According to r2SCAN+rVV10, the antipolar Pbca phase of Hf₀.₅Zr₀.₅O₂ with 6.25% Ge substitution on the cation sublattice (coherent with the (001) plane of the polar phase at -3% biaxial strain, in its own most stable orientation, one SQS supercell (Hf₁₅Zr₁₅Ge₂O₆₄)) has an effective coordination number of Ge of 5.7, a mean bond length of Ge of 1.944 Å, an effective coordination number of Hf of 6.8, a mean bond length of Hf of 2.128 Å, an effective coordination number of Zr of 6.7 and a mean bond length of Zr of 2.140 Å.